DFT results

Calculations on GeP (R3m) with r2SCAN+D3(BJ) yield a unit-cell edge length a of 3.614 Å, a c of 23.09 Å, a density of 3.953 g/cc, a mean nearest-neighbour (NN) spacing of 2.334 Å and an average interlayer spacing of 7.697 Å. In the lab, GeP (tetragonal high-pressure phase (distorted NaCl), quenched, I4mm) shows a density of 4.9 g/cm³ (X-ray density).
Calculations on Pb replacing In in MgLaZn2In (I-4m2) (substituted fraction x = 1/5) with DFT (r2SCAN) yield a unit-cell edge length a of 4.425 Å, a c of 11.54 Å, an average distance from the dopant site to its 4 nearest neighbors of 2.829 Å and a change in average atomic volume of 0.471 %.
With DFT (r2SCAN), we obtain for Co replacing Rh (9-fold site) in Rh2Al5 (P63/mmc) (substituted fraction x = 1/8) a unit-cell edge length a of 7.849 Å, a c of 7.809 Å, an average distance from the dopant site to its 9 nearest neighbors of 2.444 Å and a change in average atomic volume of -1.600 %.
Calculations on NbFe2Te3 (P21/m) with rVV10 yield a unit-cell edge length a of 7.889 Å, a unit-cell parameter b of 3.670 Å, a c of 10.46 Å, a density of 6.766 g/cc, a mean nearest-neighbour (NN) spacing of 2.628 Å and a ∠(a, c) of the conventional cell of 107.8 °.
With DFT (PBEsol), we obtain for Mn2Ni4Au2N (I4/mmm) (remark: not the ground state) a unit-cell edge length a of 5.378 Å, a c of 7.344 Å, a density of 11.77 g/cc, a mean nearest-neighbour (NN) spacing of 2.090 Å and an average nearest-neighbor distance for nickel atoms of 1.935 Å.
Calculations on Ni3Cu5 (Fmmm) with DFT (r2SCAN) yield a unit-cell edge length a of 4.991 Å, a unit-cell parameter b of 7.067 Å, a c of 10.01 Å, a density of 9.294 g/cc, a mean nearest-neighbour (NN) spacing of 2.485 Å and an avg. distance from Ni to its 12 NNs of 2.497 Å.
With DFT (r2SCAN), we obtain for Ti4Ir3 (P-1) a unit-cell edge length a of 5.369 Å, a unit-cell parameter b of 6.812 Å and a c of 6.872 Å.
Calculations on La2RuCo3 (P63/mmc) with DFT (r2SCAN) yield a unit-cell edge length a of 5.198 Å and a c of 8.474 Å.